{"formula": "zinc-blende GaAs", "case": "H_i, charge 0, spin 1/2, about C3v symmetry, nucleus: As with 4 Ga at 2.44 to 2.45 Å, 8.54 Å from the atom with the most spin, mean of 3 alike", "xc": "HSE06 hybrid DFT", "remark": "this charge is never the stable one; the isotropic part lacks core polarization; in a test radical the isotropic part was over 25% off the all-electron value", "⁷⁵As isotropic hfcc [MHz]": 44.2, "axial hyperfine interaction parameter b for ⁷⁵As (where A∥ = a + 2b) [MHz]": 2.85}